- MgCdZn8O10 in P3m1, -1% uniaxial strain along [1-100]: PBEsol (remark: doubtful: the gap is so narrow that the bands may be inverted) orientationally averaged effective hole mass (harmonic average) 0.728 m_e
- Ge₉Si₅ in #160: PBEsol orientationally averaged effective hole mass (harmonic average) 0.114 m_e
- V₃GeTe₅Se in #42, applied [010]–[001] shear of +1.5%: PBE orientationally averaged effective hole mass (harmonic average) 2.308 m_e, E_strained − E_unstrained 1.097 meV per atom, stress in shear 1.121 GPa
- BaCsI₃ in #62: r²SCAN orientationally averaged effective hole mass (harmonic average) 1.173 m_e
- SnWO5 in Pmc21: r2SCAN+SOC orientationally averaged effective hole mass (harmonic average) 4.707 m_e
- Al₃GaAs₃Sb in #46: LAK orientationally averaged effective hole mass (harmonic average) 0.229 m_e
- CaAl2HfO6 in Imm2: PW91 orientationally averaged effective hole mass (harmonic average) 1.171 m_e
- ZrAl₂SrO₆ in #121: LAK orientationally averaged effective hole mass (harmonic average) 1.034 m_e